With r2SCAN+rVV10, we obtain for Y<sub>4</sub>NCl<sub>6</sub> (Pbam) an unscreened plasma frequency of 1.68 eV, an rms band velocity at the Fermi level of 3.49 ×10⁵ m/s, a ρ<sub>0</sub> × λ of 69.8 ×10⁻¹⁶ Ω m², a ħω_p,min of 0.55 eV, a plasma frequency along the direction where it is highest of 2.81 eV and a best-axis ρλ of 26.0 ×10⁻¹⁶ Ω m².